First-principles data

formula & case & method & remark & result \\
\hline
polar orthorhombic (Pca21) Hf0.5Zr0.5O2 with uncompensated vacancies on 1.56% of the O sites & (111) film at 0% biaxial strain, one quasi-random Hf16Zr16O63 cell, single domain, axis 1 the long one and 3 along the polarization as counted from fluorite & DFT-r2SCAN & not checked against measurements & piezoelectric stress coefficient e$_{33}$ -1.51 C/m2; piezoelectric stress coefficient e$_{31}$ -1.76 C/m2; piezoelectric stress coefficient e$_{32}$ -1.62 C/m2; piezoelectric stress coefficient e$_{15}$ -0.27 C/m2; piezoelectric stress coefficient e$_{24}$ 0.68 C/m2 \\
polar orthorhombic (Pca21) ZrO2 with Te on 12.5% of the cation sites & stress-free, one quasi-random Zr28Te4O64 cell, single domain, axis 1 the long one and 3 along the polarization as counted from fluorite & DFT-HSE06 & not checked against measurements & piezoelectric stress coefficient e$_{33}$ -0.69 C/m2; piezoelectric stress coefficient e$_{31}$ -1.81 C/m2; piezoelectric stress coefficient e$_{32}$ -1.17 C/m2; piezoelectric stress coefficient e$_{15}$ -0.63 C/m2; piezoelectric stress coefficient e$_{24}$ 0.70 C/m2 \\
Y-substituted polar orthorhombic Hf$_{0.5}$Zr$_{0.5}$O$_{2}$ with Y on 6.25% of cation sites and 1.56% of the O sites vacant to compensate it & (001)-oriented film, ε = +2% (biaxial), one Hf$_{15}$Zr$_{15}$Y$_{2}$O$_{63}$ special quasirandom structure, monodomain, x1 along the long cell axis, x3 along P referenced to fluorite & DFT (LDA) & not checked against measurements & piezoelectric stress coefficient e$_{33}$ -2.01 C/m2; piezoelectric stress coefficient e$_{31}$ -1.89 C/m2; piezoelectric stress coefficient e$_{32}$ -1.63 C/m2; piezoelectric stress coefficient e$_{15}$ -0.37 C/m2; piezoelectric stress coefficient e$_{24}$ 0.56 C/m2 \\
Li and Ga co-doped wurtzite ZnO (25% and 25% of cation sites, respectively) & zero stress, one Zn$_{24}$Li$_{12}$Ga$_{12}$O$_{48}$ special quasirandom structure (SQS), single-domain & DFT-PBEsol & not checked against measurements & piezoelectric stress coefficient e$_{33}$ 1.21 C/m2; piezoelectric stress coefficient e$_{31}$ -0.52 C/m2; piezoelectric stress coefficient e$_{15}$ -0.48 C/m2; e31,f -1.05 C/m2 \\